| Crystal | Symmetry | System | Functional | Remark | Result |
|---|---|---|---|---|---|
| monoclinic GaInO4Zn | P2/m | Sn-on-In substitution adjacent to a N-on-O substitution (SnIn–NO), Ga and Zn ordered in rows, charge 0, on the O site with 1 Ga at 1.94 Å and 3 In at 2.21 to 2.23 Å and the In site with 6 O at 2.17 to 2.23 Å, atom: N with 1 Ga at 1.92 Å, 1 Sn at 2.09 Å and 2 In at 2.17 to 2.18 Å, part of the defect | HSE06 ΔSCF on r²SCAN geometries | such values missed their lab check | N 1s BE shift referenced to the nitrogen-on-oxygen defect with charge -1 0.59 eV |
| methyl-functionalized amorphous SiO2 (model of SiOCH) with 2.8 Si-CH3/nm² and 1.4 OH/nm² | - | reaction imidazole → N2C3H3* + H* (by N-H scission, opening one of the surface's Si-O bonds), A = 1.45 nm², P = 10 Pa | transition-state theory on ωB97M-V//r²SCAN+rVV10 | r2SCAN+rVV10 missed its lab check on sticking probabilities; a lower path may exist; one patch of a glass that a learned potential made; the product can fall back, so it assumes a further step that takes 1 s; the slab may have a lower form; with estimated vibrations | log10(r_net / s⁻¹) per site at 150 °C, competing reactions neglected -23.4; log10(r_net / s⁻¹) per site at 250 °C, competing reactions neglected -21.5; log10(r_net / s⁻¹) per site at 350 °C, competing reactions neglected -20.2; log10(r_net / s⁻¹) per site at 450 °C, competing reactions neglected -19.3 |